Pt$_2$RhFe$_3$ (space group #156), in the Ru$_3$RhPt$_2$ lattice
functional: DFT (PBEsol)
electronic DOS in a window of about ±0.2 eV centered on the Fermi energy: 1.384 states/eV per atom
spin polarisation near the Fermi level: -16.93 %
maximum atom-resolved spin moment: 2.884 μ_B

2H-NbS$_2$ (space group #194)
functional: r2SCAN+rVV10
electronic DOS in a window of about ±0.2 eV centered on the Fermi energy: 0.881 states/eV per atom

B2 AlIr
functional: SCAN+rVV10
electronic DOS in a window of about ±0.2 eV centered on the Fermi energy: 0.236 states/eV per atom

ZnCuCoMg (space group #47)
functional: AM05
electronic DOS in a window of about ±0.2 eV centered on the Fermi energy: 0.522 states/eV per atom
average electron speed at the Fermi level: 3.534 10⁵ m/s

Bi$_2$SnCd (space group #225), P = 1.5 GPa
functional: PBEsol+D3(BJ)
electronic DOS in a window of about ±0.2 eV centered on the Fermi energy: 0.568 states/eV per atom
average electron speed at the Fermi level: 8.776 10⁵ m/s

Ge2TeSe6 (space group C2/m)
functional: DFT-LDA
electronic DOS in a window of about ±0.2 eV centered on the Fermi energy: 0.186 states/eV per atom

NiW$_3$Ti$_2$ (space group #5), P = 2 GPa
functional: v2-sregTM
electronic DOS in a window of about ±0.2 eV centered on the Fermi energy: 0.897 states/eV per atom

SnAgCu$_4$ (space group #12)
functional: BEEF-vdW
electronic DOS in a window of about ±0.2 eV centered on the Fermi energy: 0.281 states/eV per atom